## CsKZrS3 in C2/c, no. 15, Tb substitutional on K (Tb_{K}), at the chemical potential limit most favorable to the defect
r2SCAN+rVV10 with HSE06 band edges results
remark: further charges may be stable
formation energy with Fermi level at valence band top (charge +2): -2.53 eV
formation energy with Fermi level at valence band top (charge +1): -0.57 eV

## Pt in Fm-3m, W migration by the vacancy mechanism, fcc, on Pt's site, paired with a vacancy of Pt
r²SCAN results
migration barrier (in all three dimensions): 2.87 eV
top of the highest hop in which the guest moves: 2.87 eV
activation energy of diffusion: 3.34 eV
vacancy formation energy: 0.58 eV
solute-vacancy binding energy (positive if they attract): 0.10 eV

## russellite BWO, N substitutional on O (N_{O}), Wyckoff position 4a at (0.23, 0.27, 0.85), chemical potentials most favourable to the defect
r2SCAN with HSE06 band edges results
remark: further charges may be stable
formation energy with Fermi level in mid gap: 2.64 eV

## Pt2NiGe(010) slab in Fmmm, no. 69, terminated by Ni over 2 Pt
r²SCAN results
work function: 5.1 eV

## cadmium cyanamide in R-3m, no. 166, neutral vacancy on the Cd sublattice (V_{Cd}), Cd-rich
r²SCAN results
formation energy: 3.7 eV

## rhombohedral LN in R3c, no. 161, Ce substitutional on Li (Ce_{Li})
HSE results
remark: further charges may be stable
transition level above valence band (+4/+3): 0.54 eV
transition level below conduction band (+4/+3): 4.59 eV
transition level above valence band (+3/+2): 2.88 eV
transition level below conduction band (+3/+2): 2.24 eV
transition level above valence band (+2/+1): 4.33 eV
transition level below conduction band (+2/+1): 0.80 eV

## Sr3As4(010) slab in Fdd2, no. 43, terminated by SrAs over SrAs2, from the bulk band edges
r2SCAN+rVV10 results
electron affinity: 2.8 eV

## Na3In(PO4)2(001) slab in C2/m, no. 12, terminated by a half-occupied layer of Na over O, from the bulk band edges
HSE results
ionization potential: 6.6 eV

## Ca3SiO in Pm-3m, (210) surface, ending in half a plane of CaSi over Ca2O
r²SCAN results
outer atoms move out from slab middle (Si): -0.40 Å
outer atoms move out from slab middle (Ca): -0.40 Å

## Gd2Mo3O12 in P-421m
r²SCAN results
energy above hull: 10 meV/atom
cohesive energy: 6.16 eV/atom
density: 4.47 g/cm³
experiment: Gd2Mo3O12 (phase not stated): density 4.6 g/cm³

## In2Si1.8Ge0.2O7 in C2/m, no. 12, substitutionally disordered alloy
HSE results
computed band gap: 4.6 eV

## nickel(II) bromide in R-3m, no. 166
HSE results
computed layer band gap: 3.41 eV

## AgCoPO4 in P-1, no. 2
r2SCAN+U results
energy above hull: 0.0 meV/atom
density: 5.30 g/cm³

## zinc-blende GaSb in F-43m, Ga vacancy
HSE results
remark: another spin is within 0.1 eV
net spin moment (charge -1): 2 μB

## Zn4TeSe3 in R3m, no. 160, vacancy on the Te sublattice (V_{Te}), at the chemical potential limit most favorable to the defect
r2SCAN+rVV10 with HSE06 band edges results
formation energy with Fermi level in mid gap: 1.22 eV

## rock-salt magnesia, interstitial Pd (Pd_{i}) diffusion, q = +2
HSE results
migration barrier (in all three dimensions): 1.24 eV

## NiFe(PO4)2 in R3, no. 146
r²SCAN results
magnetisation: 0.50 T
spin polarisation at Fermi level: 100 %

## α-BaZn2As2 in Pnma, Zn on As's site, site 4c at 0.48 0.25 0.66, in the growth that favours it most
r2SCAN with HSE06 band edges results
remark: further charges may be stable
formation energy with Fermi level at valence band top (charge 0): 1.62 eV
formation energy with Fermi level at valence band top (charge -1): 1.86 eV
formation energy with Fermi level at valence band top (charge -2): 2.79 eV
formation energy with Fermi level at valence band top (charge -3): 4.10 eV

## MoNiP8 in P-31c, (0001) surface, ending in Ni over P
r²SCAN results
work function: 4.4 eV

## tetragonal double perovskite Sr2CdWO6(001) slab, terminated by O over 2 Sr, from the bulk band edges
HSE results
ionization potential: 5.2 eV

## Be2SnSiP4 in I-4, (101) surface, ending in P over Be and P, from the bulk band edges
r²SCAN results
electron affinity: 4.4 eV

## half-Heusler TmNiBi(111) slab, terminated by Tm over Ni
r²SCAN results
work function: 3.3 eV

## baddeleyite-type hafnia, H-La pair (H_{i}–La_{Hf})
HSE results
transition level above valence band (+1/0): 0.51 eV
transition level below conduction band (+1/0): 5.18 eV
transition level above valence band (0/-2): 4.18 eV
transition level below conduction band (0/-2): 1.51 eV

## La5Ru2(001) slab in C2/c, no. 15, terminated by La over La and La
r²SCAN results
work function: 2.6 eV

## MgCdZn2Te4 in I-42m, no. 121, vacancy on the Cd sublattice (V_{Cd}), at the chemical potential limit most favorable to the defect
r2SCAN+rVV10 with HSE06 band edges results
formation energy with Fermi level in mid gap: 0.98 eV

## GaTeCl in Pnnm, no. 58, vacancy on the Te sublattice (V_{Te}), at the chemical potential limit most favorable to the defect
r2SCAN+rVV10 with HSE06 band edges results
remark: further charges may be stable
formation energy with Fermi level at valence band top (charge +2): -0.01 eV
formation energy with Fermi level at valence band top (charge +1): 1.04 eV
formation energy with Fermi level at valence band top (charge 0): 1.48 eV
formation energy with Fermi level at valence band top (charge -1): 3.76 eV
formation energy with Fermi level at valence band top (charge -2): 5.90 eV

## YMgAlSe4 in Imma, F on Se's site, site 8h at 0 0.01 0.75, in the growth that favours it most
r2SCAN+rVV10 with HSE06 band edges results
formation energy with Fermi level in mid gap: 0.17 eV

## Ca3AlN3 in P21/c, no. 14, native Al interstitial (Al_{i}), at the chemical potential limit most favorable to the defect
r2SCAN with HSE06 band edges results
formation energy with Fermi level at valence band top (charge +3): -1.74 eV

## cobalt diphosphide in P21/c, no. 14, Se substitutional on P (Se_{P}), Wyck. 4e, frac. coords 0.34 0.63 0.13, defect's lowest-energy growth limit
r2SCAN with HSE06 band edges results
formation energy with Fermi level in mid gap: 0.17 eV

## Li4SrP2 in R-3m, no. 166, O substitutional on P (O_{P})
HSE results
transition level above valence band (+1/0): 1.62 eV
transition level below conduction band (+1/0): 0.03 eV
transition level above valence band (0/-1): 1.65 eV
transition level below conduction band (0/-1): 0.00 eV

## Nb2PS10 in P21212, no. 18
r2SCAN+rVV10 results
exfoliation energy: 13.8 meV/Å²
exfoliation energy: 48 meV/atom
layer ionisation energy: 5.36 eV
layer electron affinity: 3.41 eV

## lanthanum orthoantimonate in P21/c, no. 14, vacancy on the O sublattice (V_{O}), Wyck. 4e, frac. coords 0.09 0.12 0.33, defect's lowest-energy growth limit
r2SCAN with HSE06 band edges results
remark: further charges may be stable
formation energy with Fermi level at valence band top (charge +2): -3.32 eV
formation energy with Fermi level at valence band top (charge +1): -0.82 eV
formation energy with Fermi level at valence band top (charge 0): 1.54 eV